Formula, Functional, Remark, Result
one Ar atom on free-standing graphene with a divacancy whose 4 rim atoms each carry one H, HSE06-D3(BJ) on r2SCAN+rVV10 geometries, "r2SCAN+rVV10 missed its lab check on the few such cases measured; partly strain, at r2SCAN+rVV10's lattice constant", ΔE_TS for permeation (vs. free gas) 6.54 eV; through-plane migration barrier (physisorbed state → TS) 6.66 eV
one CO2 molecule on free-standing monolayer h-BN with a 13-atom hole (the three rings about one B) whose 9 rim atoms each carry one H, r2SCAN+rVV10, r2SCAN+rVV10 missed its lab check on the few such cases measured; only a gas that has settled in a well meets a barrier, ΔE_TS for permeation (vs. free gas) -0.171 eV